PW91 predicts that the (010) face of TaMo$_4$ in No. 69 (4.5 Å thick layer) (remark: doubtful: it includes the strain energy of another functional's geometry) has a surface formation energy of 2.7 J/m2.
optB88-vdW predicts that the (010) face of La$_2$PtAu in No. 38 (5.9 Å thick layer) has a surface formation energy of 1.3 J/m2.
GGA-PBEsol gives the (11$\bar{2}$0) face of ordered Sn$_{0.5}$Si$_{0.5}$C in No. 160 (6.6 Å thick layer) a surface formation energy of 2.0 J/m2.
r²SCAN predicts that the (110) surface of fluorite-type ScH2 in Fm-3m (5.0 Å film) has a surface formation energy of 1.4 J/m2.